First-principles data

Task: estimate the transition-state theory on rev-vdW-DF2//r²SCAN+rVV10 result for the reaction OH* + CF3COOH → O2CCF3* + H2O on amorphous SiO2 with 4.1 OH per nm² (1.45 nm² cell, gas at 10 Pa) (remark: this method missed its lab check on sticking probabilities; one patch of a glass that a learned potential made; the slab has a lower form).
Answer: log10(r_net / s⁻¹) per site at 150 °C, competing reactions neglected -4.5, log10(r_net / s⁻¹) per site at 250 °C, competing reactions neglected -4.0, log10(r_net / s⁻¹) per site at 350 °C, competing reactions neglected -3.7 and log10(r_net / s⁻¹) per site at 450 °C, competing reactions neglected -3.5

Task: estimate the transition-state theory on optB88-vdW//r²SCAN+rVV10 result for the reaction N-H* + TiBr4 → N-TiBr3* + HBr on amorphous Si3N4 with surface densities of 4.3 NH2 and 4.3 NH per nm² (at a gas pressure of 10 Pa, in a 1.16 nm² simulation cell) (remark: r2SCAN+rVV10 missed its lab check on sticking probabilities; includes a surface proton's move; its edge-sharing tetrahedra may be unusually reactive; one patch of a glass that a learned potential made; the adsorbed by-product has given its proton to another atom; the saddle may be that of another motion; the slab has a lower form).
Answer: log10(r_net / s⁻¹) per site at 150 °C, competing reactions neglected 0.8, log10(r_net / s⁻¹) per site at 250 °C, competing reactions neglected 3.1, log10(r_net / s⁻¹) per site at 350 °C, competing reactions neglected 3.7 and log10(r_net / s⁻¹) per site at 450 °C, competing reactions neglected 3.3